Computed values

Au$_5$Ge$_3$F [P1, no. 1]; r2SCAN meta-GGA; mean atomic volume: 19 Å^3/atom
Mg$_5$CBi$_2$ [Pnma, no. 62]; r²SCAN+rVV10; mean atomic volume: 21 Å^3/atom